r2SCAN meta-GGA predicts that orthorhombic Fe3Ni3Pd2 (Pmmm) has a NN Fe–Ni separation of 2.56 angstrom and a NN Ni–Pd separation of 2.57 angstrom.
r2SCAN+rVV10 predicts that monoclinic YSbBr6 (C2) has a NN Y–Br separation of 2.80 angstrom and a NN Sb–Br separation of 2.81 angstrom.
r2SCAN+U gives monoclinic Cd3Mn5Cl16 (Cm) a NN Mn–Cl separation of 2.54 angstrom and a NN Cd–Cl separation of 2.62 angstrom.
r2SCAN+rVV10 predicts that monoclinic C15H14BrNO (C2) has a NN H–O separation of 1.03 angstrom, a NN C–H separation of 1.08 angstrom, a NN C–N separation of 1.28 angstrom, a NN C–O separation of 1.33 angstrom, a nearest-neighbour C–C distance of 1.38 angstrom and a NN C–Br separation of 1.90 angstrom.
r2SCAN meta-GGA gives NiAuZn (Cm) a NN Ni–Zn separation of 2.56 angstrom, a nearest-neighbour Ni–Ni distance of 2.58 angstrom, a NN Au–Zn separation of 2.59 angstrom and a NN Ni–Au separation of 2.62 angstrom.
r2SCAN meta-GGA gives rhombohedral La3Ni8Rh (R-3m) a nearest-neighbour Ni–Ni distance of 2.43 angstrom, a NN Ni–Rh separation of 2.70 angstrom and a NN La–Ni separation of 2.90 angstrom.
r2SCAN meta-GGA predicts that monoclinic Sc4NiGa (C2/c) has a NN Sc–Ni separation of 2.64 angstrom and a NN Sc–Ga separation of 2.89 angstrom.
r2SCAN meta-GGA predicts that monoclinic Ba3ZnGe3 (C2/m) has a NN Zn–Ge separation of 2.64 angstrom, a nearest-neighbour Ge–Ge distance of 2.65 angstrom and a NN Ba–Ge separation of 3.31 angstrom.
r2SCAN meta-GGA predicts that ZrTi2Ni4As4 (Pm) has a NN Ni–As separation of 2.30 angstrom, a NN Zr–As separation of 2.60 angstrom and a NN Ti–As separation of 2.62 angstrom.
r2SCAN meta-GGA predicts that tetragonal FePd2Pt6 (P42/mnm) has a NN Pd–Pt separation of 2.70 angstrom, a NN Fe–Pt separation of 2.72 angstrom and a nearest-neighbour Pt–Pt distance of 2.73 angstrom.
r2SCAN meta-GGA gives tetragonal MgPt5Ga (P4/mmm) a NN Pt–Ga separation of 2.55 angstrom and a NN Mg–Pt separation of 2.77 angstrom.
r2SCAN meta-GGA predicts that orthorhombic Rh3PdSn2 (Cmmm) has a NN Rh–Sn separation of 2.68 angstrom and a NN Rh–Pd separation of 2.77 angstrom.